Q: What does r²SCAN+rVV10 give for the ligand transfer F* + AlCl(CH3)2 → Cl* + AlF(CH3)2, which hands Cl to a top Hf atom (originally bonded to 6 F) on a-HfF4 (lateral cell area of 1.39 nm²) (remark: one site of one small amorphous model)?
A: The interatomic Cl-Hf distance in the activated complex (bond made by the reaction) is 2.37 Å, the interatomic Al-F distance in the activated complex (bond made by the reaction) is 3.03 Å, the Al-Cl separation at the saddle point (bond broken in the reaction) is 3.52 Å, the F-Hf separation at the saddle point (bond broken in the reaction) is 1.92 Å and the lower bound on the barrier's imaginary frequency along the reaction coordinate at the transition state is 63 1/cm.

Q: What does r²SCAN+rVV10 give for the ligand transfer F* + AlCl(CH3)2 → Cl* + AlF(CH3)2, which hands Cl to a top Hf atom (originally bonded to 5 F and 1 O) on amorphous HfO2 surface with an F coverage of 6.7 nm⁻² (lateral cell area of 1.19 nm²) (remark: one patch of a glass that a learned potential made; the surface is metastable, as it has a lower form)?
A: The interatomic Cl-Hf distance in the activated complex (bond made by the reaction) is 2.66 Å, the interatomic Al-F distance in the activated complex (bond made by the reaction) is 1.81 Å, the Al-Cl separation at the saddle point (bond broken in the reaction) is 2.39 Å, the F-Hf separation at the saddle point (bond broken in the reaction) is 2.12 Å and the lower bound on the barrier's imaginary frequency along the reaction coordinate at the transition state is 71 1/cm.